Crystal, Case, Functional, Distance between the central Ti and the leaving O [Å]
intermediate IM2 in the attack of H3PO4 on Ti(OH)F2-OTi(OH)3 (a molecular model of TiO2) leading to Ti–O cleavage in water, "3 further explicit waters, etchant at 1 mol/L, a path on which the metal first binds the new group; at this point: with the bond whole and a new group other than water on the metal", B3LYP-D4/C-PCM, 1.807